crystal, symmetry, case, functional, remark, result
dissociative attachment process e + GeFI2 → F + GeI2⁻ in the gas phase, -, -, B2GP-PLYP-D3(BJ)//ωB97X-D3(BJ), not checked against measurements, thermodynamic threshold (T = 0 K) 1.59 eV
alpha-quartz SiO2, "P3221, #154", "complex formed by a C substitutional on Si and a F substitutional on O, charge +1, atom: O with 1 C at 1.28 Å and 1 Si at 1.71 Å, 1.3 Å from the defect", r2SCAN meta-GGA, -, net Bader charge on O in the ground state -1.35 e; change in O Bader charge relative to the perfect crystal 0.27 e
"Si(110), with one H on each top Si atom", -, "reaction Si-H* + B2H6 → Si-B2H5* + H2, 1.25 nm² cell", HSE06-D3(BJ)//r2SCAN+rVV10, not checked against measurements, energy of the separated products relative to the separated reactants 0.06 eV
"aqueous cleavage of the Si-O bond of SiH-O at a corner of the cage Si4O6, whose other corners bear H (a cluster model of hydrogen silsesquioxane) by water", -, "microsolvated by 3 additional waters, in pure water, associative channel", LC-ωPBE-D3(BJ)/SMD//B3LYP-D4, "this method missed its lab check; in ωB97M-V/SMD it lies below a neighboring minimum, so is no barrier from that side", "ΔG(TS2, 2 H transfers) vs. separated reactants at 25 °C 44.1 kJ/mol; ΔG(separated reactants → TS3, 25 °C) for Si–O cleavage coupled with 2 H transfers 48.2 kJ/mol"
Y-doped polar orthorhombic Hf0.5Zr0.5O2 (Pca2₁) with Y on 6.25% of cation sites and charge-compensating vacancies on 1.56% of O sites, -, "(001) film, +2% biaxial strain, Hf15Zr15Y2O63 SQS cell, single domain, axis 1 = long axis, axis 3 ∥ P (fluorite reference)", DFT-LDA, not checked against measurements, elastic modulus C44 82 GPa; elastic modulus C55 73 GPa; elastic modulus C66 104 GPa
amorphous silicon oxycarbide with 9% C and no H (modelled as Si42C10O64), -, "one N2 molecule, at one cell's bottleneck, in a ring of 6 Si, 1 C and 5 O atoms, centred 1.73 Å from the nearest atom of the undisturbed glass, closest contact N to O 2.29 Å", r2SCAN on r2SCAN+rVV10 geometries, "not checked against measurements; the glass is a bond-switching model; for the intact gas, which may also react with the glass", "percolation barrier for permeation through the glass, measured from the free gas 3.12 eV; migration energy E_m (deepest site to the peak of the lowest-barrier path across the glass) 3.21 eV"
amorphous In-Ga-Zn-O (In:Ga:Zn = 1:3:2), -, "Ga atom (neighbours O at 1.77, 1.79 and 1.82 Å; nearest metal Ga at 3.04 Å; 2.17 Å from the defect) at an O vacancy (charge +1; the missing O was bonded to 2 Ga and 1 Zn; nearest metals Ga at 1.9 Å, Zn at 2.0 Å, Ga at 2.2 Å, Ga at 3.7 Å and Zn at 3.9 Å)", LAK on r2SCAN geometries, a learned potential made the glass; this form is never the stable one in HSE06, s-projected atomic spin population (PAW sphere) 0.004 electrons; p-electron spin moment of the atom within its PAW sphere 0.011 electrons; l = 2 spin population in the atom's PAW augmentation sphere 0.008 electrons
solid Zr(C5Me5)(BH4)3, -, "molecular crystal, space group P-1, 2 formula units per primitive cell", rev-vdW-DF2, this method missed its lab check on differences between like compounds; this functional's sublimation energies depend on the pseudopotentials, energy of sublimation in the static-lattice approximation 110.3 kJ/mol; ΔH_sub(298 K) estimated as ΔE_static − 2RT 105.3 kJ/mol; E_coh (relative to isolated molecules at the in-crystal geometry) 112.2 kJ/mol; molecular relaxation energy (gas-phase minimum minus isolated molecule at its crystal geometry) -1.9 kJ/mol
the reaction Al(N(CH3)2)2Cl* → Al(N(CH3)2)Cl* + N(CH3)2* on Al-terminated γ-TiAl(110), -, -, harmonic transition-state theory on rev-vdW-DF2, this method missed its lab check on barriers, "lg(k_fwd/s⁻¹) at 200 °C 4.8; lg(k_fwd/s⁻¹) at 300 °C 6.3; lg(k_fwd/s⁻¹) at 400 °C 7.4; common logarithm of the rate constant of the back reaction in s⁻¹ per site, at 300 °C and unit coverages 6.4; log10 of the reactive sticking coefficient at 300 °C 0.0"
amorphous In-Zn mixed oxide with a molar In-to-Zn ratio of 1:1, -, "Zn atom (with a share of the trapped electrons; neighbours O at 2.01, 2.03 and 2.04 Å; nearest metal Zn at 2.71 Å; 4.76 Å from the defect) at interstitial H (charge -1; as a hydroxyl; nearest metals In at 2.6 Å, In at 2.7 Å, In at 2.7 Å, Zn at 2.9 Å and Zn at 3.1 Å)", r2SCAN meta-GGA, "not checked against measurements; a learned potential made the glass; metals trap two of the electrons, and in HSE06 such forms are almost never as stable as charge +1; includes a lasting rearrangement of the glass; without the cell's charged background, about 0.2 eV higher per unit of positive charge; with the core hole its sign may differ", Zn 1s BE shift (initial state only) vs. mean Zn BE of the defect-free film 1.05 eV; initial-state Zn 1s core-level binding energy shift relative to the same atom in the defect-free structure 1.21 eV
gas-phase DEA reaction RuF5 + e⁻ → RuF4 + F⁻, -, -, PBE0-D3(BJ)//ωB97X-D3(BJ), not checked against measurements, thermodynamic threshold (T = 0 K) -0.67 eV
otherwise H-covered Si(001)-2×1, -, "reaction PH2* + H* → PH* + H2(g) (elimination from an adsorbed fragment; the group's H leaves with the other site's H, and its P atom bonds to that site) at neighbouring atoms of two dimers in one row (Ge-PH2 and Ge-H), 2.36 nm² cell", r2SCAN+rVV10, not checked against measurements; a spin crossing wasn't calculated, "forward reaction barrier, E_a,fwd 2.11 eV; energy barrier of the reverse surface reaction, from adsorbed products 0.76 eV"
isolated neutral N–Rb atom pair, -, "zero of energy at infinitely separated atoms, lowest electronic state obtained", scalar-relativistic Hartree-Fock, not checked against measurements, two-body interaction energy at 0.15 Å separation 8692.1 eV; two-body interaction energy at 0.2 Å separation 5040.1 eV; two-body interaction energy at 0.25 Å separation 3267.9 eV; two-body interaction energy at 0.3 Å separation 2193.6 eV; two-body interaction energy at 0.35 Å separation 1503.1 eV; two-body interaction energy at 0.4 Å separation 1059.6 eV
the gas-phase dissociative ionization e⁻ + CHFBr2 → CHFBr⁺ + Br + 2 e⁻, -, -, PBE0-D3(BJ)//ωB97X-D3(BJ), -, thermodynamic threshold (T = 0 K) 11.09 eV
reactant complex for MoCl5 + cyclo[OSiH2OSiH2] → Mo(OSiH2OSiH2Cl)Cl4 in the gas phase, -, doublet; second reactant: a molecular model of a siloxane ring of two Si; surface modeled: silica, PBE0-D3(BJ)//ωB97X-D3(BJ), not checked against measurements, "enthalpy minus the summed enthalpies of the isolated reactants, all at 298 K -81.0 kJ/mol"
gaseous tetrakis(diethylamido)titanium (Ti(NEt2)4), -, "N atom (bonded to 2 C and Ti; one of 4 alike), isolated molecule", HSE06 ΔSCF on r2SCAN+rVV10 geometries, -, "N 1s CEBE (vs. vacuum, calibrated to one measured line) 402.50 eV; nitrogen 1s core-electron binding energy shift (ΔCEBE) from N bonded to 3 H in gaseous NH3 -3.02 eV"